First-principles data

According to DFT-LDA, ScAu2Al (Fm-3m, No. 225) has a formation energy of -0.77 eV per atom.